Task: estimate the transition-state theory on optB88-vdW//r²SCAN+rVV10 (no better than guessing on published processes) result for the initial uptake of bis(ethylcyclopentadienyl)ruthenium after the inhibitor thiophene (100 Pa; a full layer wherever it stays) on pristine TiN(100) compared to amorphous Si3N4 bearing NH2 (4.3 nm⁻²) and NH (4.3 nm⁻²) (precursor at 10 Pa) (remark: r2SCAN+rVV10 missed its lab check on sticking probabilities; first steps on ideal surfaces, not a film's selectivity; one patch of a glass that a learned potential made; the limits are for a further step that takes 1 s or no time; the slab has a lower form; this approach missed its lab check on selectivity).
Answer: lower-bound log₁₀ uptake-rate ratio, TiN(100)/Si3N4, at 150 °C 14.2, lower-bound log₁₀ uptake-rate ratio, TiN(100)/Si3N4, at 250 °C 11.6, lower-bound log₁₀ uptake-rate ratio, TiN(100)/Si3N4, at 350 °C 9.8, upper limit of the common logarithm of the ratio of the uptake rate on the (100) surface of TiN to that on Si3N4 at 150 °C 17.1, upper limit of the common logarithm of the ratio of the uptake rate on the (100) surface of TiN to that on Si3N4 at 250 °C 13.9 and upper limit of the common logarithm of the ratio of the uptake rate on the (100) surface of TiN to that on Si3N4 at 350 °C 11.8

Q: What does r²SCAN molecular dynamics give for a recoiling C atom in C [Fd-3m] (bonded to 4 C, 184-atom cell at 0 K, kicked about 3° off [111], 3° from pointing at a bonded neighbour, on a line that passes 0.1 Å from the C atom 1.5 Å ahead)?
A: The peak kinetic energy of any non-PKA atom (11.9 eV recoil) is 5.1 eV, the peak kinetic energy of any non-PKA atom (17.2 eV recoil) is 8.5 eV, the peak kinetic energy of any non-PKA atom (24.8 eV recoil) is 13.8 eV, the peak kinetic energy of any non-PKA atom (29.7 eV recoil) is 17.4 eV, the peak kinetic energy of any non-PKA atom (32.6 eV recoil) is 19.8 eV and the peak kinetic energy of any non-PKA atom (35.7 eV recoil) is 22.1 eV.

Q: What does RPBE ΔSCF on r²SCAN+rVV10 geometries give for a surface Rh atom (bonded to H and 9 Rh, and to C of the adsorbate; level with the adsorbate-free surface's top heavy atom) beside intact adsorbed MgCp2 on bare Rh(111) (coverage 1.01 per nm²) (remark: its lab check passed, but had no case like this; partly dissociated, with a bond stretched by over 18%; at best metastable, as a reacted form is lower)?
A: The binding energy of the Rh 3d5/2 photoemission line (zero at the Fermi level, calibrated using one measured line) is 306.92 eV and the ΔBE(Rh 3d5/2) vs. the substrate peak is -0.30 eV.

Task: estimate the CCSD(T)//ωB97X-D3(BJ) result for the gas-phase dissociation AsH2(iPr) → AsH(iPr) + H (remark: not checked against measurements).
Answer: bond dissociation energy at 0 K 3.10 eV

Task: estimate the HSE06 on r²SCAN geometries result for a Ga atom (bonded to 5 O; 3.85 Å from the defect) at an O vacancy (charge 0; the missing O was bonded to 3 In; nearest metals In at 1.7 Å, In at 2.1 Å, In at 2.4 Å, Ga at 2.9 Å and Ga at 3.5 Å) in InGaZnO4 (amorphous, quench rate = 3 K/ps) (remark: such values missed their lab check; a learned potential made the glass).
Answer: ⁷¹Ga quadrupolar coupling constant C_Q 6.8 MHz

Q: What does transition-state theory on ωB97M(2)//PBE0-D3(BJ) give for the gas-phase reaction Ti(OMe)4 + H2O → Ti(OH)(OMe)3 + MeOH (remark: not checked against measurements; the saddle lies below the separated products; the barrier from the reactants' complex may be much higher)?
A: The decadic logarithm of the rate per molecule (s⁻¹) at T = 200 °C with 100 Pa of the co-reactant is 0.4, the decadic logarithm of the rate per molecule (s⁻¹) at T = 300 °C with 100 Pa of the co-reactant is 0.7 and the decadic logarithm of the rate per molecule (s⁻¹) at T = 400 °C with 100 Pa of the co-reactant is 1.0.

Task: estimate the scalar-relativistic CCSD(T) result for an isolated pair of neutral Nb and Sb atoms (lowest electronic state found, head-on collision, by centre-of-mass energy) (remark: not checked against measurements).
Answer: internuclear separation at closest approach for E = 1000 eV 0.704 Å and internuclear separation at closest approach for E = 3000 eV 0.501 Å

Task: estimate the r²SCAN with spin–orbit coupling + Boltzmann transport with a constant mean free path result for MgGa2 [P63/mmc] (r2SCAN structure) (remark: the same calculation in r2SCAN missed its lab check).
Answer: ordinary low-field Hall coefficient R_H for B ∥ a at 295 K (negative for electrons) -5.26 ×10⁻¹⁰ m³/C, 295 K low-field ordinary Hall coefficient (B along c, electrons negative, holes positive) -3.49 ×10⁻¹⁰ m³/C and directionally averaged low-field Hall coefficient R_0 at T = 295 K -4.67 ×10⁻¹⁰ m³/C

Q: What does r²SCAN on r²SCAN+rVV10 geometries give for a surface Ge atom (bonded to S and 3 Ge; 2.1 Å below the surface's top heavy atom; one of 4 alike) of SH/H-terminated Ge(100)-(2×1) (one of each per dimer, all SH on the same side of the dimer row)?
A: The Ge Bader charge (ground state) is 0.36 e, the Bader atomic charge q(Ge) in the core-hole final state, hole charge counted is 0.04 e and the CLS_max − CLS_min for Ge 3d5/2 over like atoms (initial state) is 0.08 eV.

Q: What does ωB97M-V//ωB97X-D3(BJ) give for the gas-phase dissociation Ge(CH2tBu)Cl3⁺ → GeCl3 + CH2tBu⁺ (rearranged) (remark: not checked against measurements; the ion is at best metastable)?
A: The E_diss at 0 K is -0.21 eV.

Q: What does r²SCAN with semicore states give for a Zn atom (bonded to 4 O at 1.89 to 2.15 Å) in amorphous In-Ga-Zn oxide (In:Ga:Zn = 2:2:1) (defect-free, quenched sample 5) (remark: such values missed their lab check; a learned potential made the glass; the sign means little, as η is near 1)?
A: The electric quadrupole interaction constant C_Q(⁶⁷Zn) is 21.1 MHz.

Q: What does DFT-LDA give for polar orthorhombic (Pca21) HfO2 with Ce on 12.5% of the cation sites ((111) film at 0% biaxial strain, one quasi-random Hf28Ce4O64 cell, single domain, axis 1 the long one and 3 along the polarization as counted from fluorite) (remark: not checked against measurements)?
A: The piezoelectric stress coefficient e33 is -1.52 C/m2, the piezoelectric stress coefficient e31 is -1.08 C/m2, the piezoelectric stress coefficient e32 is -1.20 C/m2, the piezoelectric stress coefficient e15 is -0.06 C/m2 and the piezoelectric stress coefficient e24 is 0.73 C/m2.

Task: estimate the RPBE result for diffusion of the Co self-interstitial along the coincidence interface of Si-terminated CoSi2(111) with Ru(0001) (matched at 7:13 surface cells, rotated by 5.2°, Ru strained by 2% and 2%) (remark: the same calculation in r2SCAN missed its lab check; an idealized interface).
Answer: diffusion barrier along [-101] 2.25 eV, diffusion barrier along [1-21] 2.25 eV, lowest activation energy for migration along the boundary minus that in the bulk -0.08 eV and migration barrier in the easiest direction minus the bulk's, plus the segregation energy -0.47 eV

Q: What does r²SCAN give for Na on the Ge site in argutite (GeO2)?
A: The N_unpaired (q = -2) is 1 and the N_unpaired (q = -3) is 0.0.

Q: What does r²SCAN+rVV10 give for a gain peak (mostly the umbrella of CH3 bonded to Si) in the infrared difference spectrum (after less before, reacting groups only, field normal to the surface, 20 cm-1 line width) of the step O-H* + SiMe3(NMe2) → O-SiMe3* + HNMe2 on amorphous Al2O3 with 7.2 OH per nm² (1.1 nm² cell) (remark: not checked against measurements; one small patch, and a learned potential made the glass; the product may have lower forms)?
A: The IR intensity gain per cell, expressed as a single line of equal peak height is 33 km/mol.

Task: estimate the ωB97M-V/SMD//B3LYP-D4 result for Si-H bond oxidation by H2O2 in water (SiGe cluster model SiH2(GeH3)-H) (3 further explicit waters, etchant at 1 mol/L, multistep oxidation) (remark: this method missed its lab check).
Answer: ΔE_elec of the reactant complex vs. separated reactants -17.4 kJ mol⁻¹, ΔE_elec of TS1 (Si–O formation, 2 H transfers) vs. separated reactants 57.5 kJ mol⁻¹, electronic energy change on forming the intermediate adduct from the isolated reactants 56.5 kJ mol⁻¹, electronic energy of the second transition state relative to the separated reactants (H-O forms, Si-H breaks and O-O breaks) 102.5 kJ/mol and ΔE_el(separated reactants → product complex) -447.9 kJ mol⁻¹

Q: What does ωB97M-V without VV10//ωB97X-D3(BJ) give for gaseous B(CH2tBu)Cl2 (name: dichloro(neopentyl)borane) (remark: not checked against measurements)?
A: The α_iso (static, electronic) is 15.4 Å³.

Task: estimate the rev-vdW-DF2 result for the reaction CH3CH(CH3)CH3* → CH3CH(CH2)CH3* + H* on Al-terminated Al3Ta(110).
Answer: TS C···H distance (bond cleavage) 1.67 Å, magnitude of the imaginary vibrational wavenumber at the saddle point, slab kept rigid 1195 cm-1, net adsorbate charge at the transition state from Bader analysis -0.98 e and zero-point energy contribution to the forward activation barrier -0.18 eV

Q: What does transition-state theory on ωB97M-V//r²SCAN+rVV10 give for the reaction [C6H6N]* + Hf(MeCp)2Me(OMe) → Me* + [C6H6N]Hf(MeCp)2(OMe) (Hf(MeCp)2Me(OMe) = methoxo(methyl)bis(methylcyclopentadienyl)hafnium) at a full inhibitor layer of aniline (bound by aniline + OH* → C6H6N* + H2O; 4.2 per nm²), less one molecule per cell, on OH-terminated amorphous HfO2 (6.7 OH nm⁻²) (1.19 nm² cell, gas at 10 Pa) (remark: not checked against measurements; one patch of a glass that a learned potential made; with estimated vibrations)?
A: The log10 of the rate constant from the adsorbed state in s⁻¹ at 250 °C is -10.4.

Q: What does PBEsol ΔSCF on r²SCAN+rVV10 geometries give for an N atom (bonded to 3 H, and to Ir of the surface) of intact adsorbed NH3 on bare Ir(111) slab (coverage 0.98 per nm²) (remark: not checked against measurements)?
A: The N 1s binding energy shift relative to N bonded to 3 H in gas-phase NH3, with the work function of the adsorbate-free surface added is 0.19 eV.

Task: estimate the r²SCAN+rVV10 result for the etch step (*Si)3Si• + Br2(g) → (*Si)3SiBr + Br(g) (the dangling bond taking Br from Br2) on Si(111):H (1 H per top Si) (1.15 nm² cell) (remark: this method missed its lab check on barriers; a lower path may exist; no saddle was found; semilocal DFT tends to lower or remove radicals' barriers).
Answer: activation energy relative to the start of the reaction path 0.00 eV and effective barrier (largest energy rise from an earlier to a later state along the pathway, including desorption) 0.46 eV

Task: estimate the DD-PBE0 on r²SCAN geometries result for an interstitial Mo solute atom in hydrogenated amorphous silicon carbonitride SiCN:H (39% H) (Fermi level at mid-gap) (remark: not checked against measurements; the glass is a bond-switching model; no lower charge was tried).
Answer: q of the most stable charge state 0.00 e

Task: estimate the ωB97X-D3(BJ) result for gaseous SiF3(NiPr2)⁺ (doublet, cation of: (diisopropylamino)trifluorosilane).
Answer: vibrational zero-point energy 5.619 eV

Q: What does r²SCAN+rVV10 give for the reaction O-H* + SiMe3Cl → O-SiMe2Cl* + CH4 (first ligand exchange) on amorphous SiO2 with a surface OH concentration of 4.1 per nm² (1.45 nm² cell) (remark: not checked against measurements; one patch of a glass that a learned potential made)?
A: The energy of adsorption before reaction, with negative values for bound states is -0.83 eV, the energy of reaction between isolated reactants and isolated products is -1.74 eV, the energy change from separated reactants to products still adsorbed on the surface is -1.93 eV and the E_des of the gaseous product is 0.19 eV.

Task: estimate the r²SCAN+rVV10 result for a single Mo adatom on Co(0001) with Cr in a quarter of its top layer (remark: this method missed its lab check on metal adatoms; the added element's arrangement is assumed).
Answer: E_b of the adatom relative to the free atom (negative = bound) -3.753 eV

Q: What does PBE0-D3(BJ)//ωB97X-D3(BJ) give for an intermediate of the gas-phase ligand exchange Pt(CH3)3Cp + AlH3 → PtH(CH3)3 + AlH2Cp (singlet, with both the old and the new bonds) (remark: not checked against measurements)?
A: The H − H(separated reactants) at 298 K is -139.6 kJ mol⁻¹.

Q: What does r²SCAN+rVV10//rev-vdW-DF2 give for the dissociation of adsorbed CH3CH2CH3 into adsorbed CH3CHCH3 and H on Si/Ti-terminated C54 TiSi2(131) (a < b < c setting) (remark: the same calculation in rev-vdW-DF2 missed its lab check)?
A: The reaction barrier measured from the adsorbed reactant is 0.95 eV and the energy of the activated complex relative to the reactant in the gas phase is 0.20 eV.

Q: What does r²SCAN give for an O atom (bonded to 2 Ga and 1 Zn; 2.56 Å from the defect) at an O vacancy (charge +2; the missing O was bonded to 1 In, 1 Ga and 2 Zn; nearest metals Ga at 1.9 Å, In at 2.4 Å, Zn at 2.4 Å, Zn at 2.9 Å and Zn at 3.0 Å) in amorphous oxide with a metal composition of In:Ga:Zn = 3:1:2 (remark: not checked against measurements; a learned potential made the glass; includes a lasting rearrangement of the glass; without the cell's charged background, about 0.2 eV higher per unit of positive charge; with the core hole its sign may differ)?
A: The initial-state contribution to the O 1s binding energy shift from the average over O atoms in the defect-free film is 0.61 eV and the initial-state ΔBE(O 1s) vs. the same atom without the defect is 0.56 eV.

Q: What does GGA-PBEsol give for antipolar orthorhombic (Pbca) ZrO2 with Ce on 6.25% of the cation sites (clamped to the polar phase's (111) plane at +3% biaxial strain, in its own lowest orientation, one quasi-random Zr30Ce2O64 cell) (remark: not checked against measurements)?
A: The minimum pseudocubic lattice parameter is 5.129 Å, the second-longest pseudocubic lattice parameter is 5.149 Å and the pseudocubic long-axis length is 5.325 Å.

Task: estimate the rev-vdW-DF2 result for free-standing 2H-MoTe2 monolayer with Co at the Te site (remark: not checked against measurements).
Answer: formation energy when neutral (from hcp Co and solid Te) 3.07 eV

Task: estimate the transition-state theory on r²SCAN+rVV10 result for the reaction Ta-O + HF → Ta-F + H-O of one molecule with one Ta-O bond in amorphous Ta2O5 (at one 2.07 Å bond picked as typical, with the attacked Ta bonded to 6 O, and the leaving O to 3 Ta at angles of 106° and 106° to the bond) (remark: not checked against measurements; a learned potential made the glass; other bonds change too; may be several orders of magnitude too high; the search is unsure in glasses with a metal; the attacked bond doesn't fully break; a higher saddle may lie on the way; no tunnelling or back reaction).
Answer: common logarithm of the rate constant in s⁻¹ at T = 25 °C, given a molecule neighboring the bond -13.1 and common logarithm of the rate per bond in s⁻¹ at sorption equilibrium with 1 bar of gas at 25 °C -16.4

Task: estimate the HSE06 ΔSCF on r²SCAN geometries result for interstitial O in 4H-SiC [P63mc] (4H polytype, charge 0, on the C site with 4 Si at 1.88 to 1.90 Å, atom: Si with 1 O at 1.59 Å and 3 C at 1.84 to 1.86 Å, 1.6 Å from the defect) (remark: such values missed their lab check; the frozen core may make Si's shifts 10 to 20% too large).
Answer: Si 2p XPS chemical shift vs. the equivalent site in the defect-free crystal 0.21 eV and Si 2p XPS chemical shift vs. the mean of all silicon sites in the defect-free crystal 0.23 eV